rhombohedral In1 O4 Sc1 Zn1 (R3m), -1% biaxial strain in the (0001) plane by WC -> hole mass (harmonic mean over directions) 1.936 m_e, energy relative to the unstrained cell 2.425 meV/atom, mean in-plane stress, positive in tension -3.199 GPa
InSnS3 (C2/m) by rev-vdW-DF2 -> hole mass (harmonic mean over directions) 0.659 m_e
pyrochlore scandium disilicate, +2.25% shear strain between [001] and [110] by r²SCAN (remark: doubtful) -> hole mass (harmonic mean over directions) 1.405 m_e
rhombohedral Be2 S5 Zn3 (R3m) by PBEsol -> hole mass (harmonic mean over directions) 0.483 m_e
H2CdF4 (C2/m), at 5 GPa by LDA (remark: doubtful) -> hole mass (harmonic mean over directions) 2.551 m_e
trigonal Cd1 Li2 S1 Te1 (P3m1) by r2SCAN+SOC -> hole mass (harmonic mean over directions) 0.343 m_e
HgO (P3221) by PBEsol+D3 (remark: doubtful) -> hole mass (harmonic mean over directions) 1.806 m_e
trigonal ordered SnTe0.25S1.75 (P3m1), -1.5% biaxial strain in the (0001) plane by LDA (remark: doubtful) -> hole mass (harmonic mean over directions) 0.456 m_e
hexagonal Bi2 Se9 Si3 (P6_3/m) by rev-vdW-DF2 -> hole mass (harmonic mean over directions) 1.273 m_e
hexagonal neon (P6_3/mmc) by HSE06+D3 (remark: doubtful: two programs disagree under rVV10) -> hole mass (harmonic mean over directions) 6.324 m_e
monoclinic Cd2 Mg1 Te3 (C2), +4.5% shear strain between [100] and [010] by r²SCAN -> hole mass (harmonic mean over directions) 0.428 m_e, energy relative to the unstrained cell 3.340 meV/atom, shear stress 0.767 GPa
rhombohedral K1 S1 Sc1 Se1 (R3m) by PBEsol+U+SOC -> hole mass (harmonic mean over directions) 0.405 m_e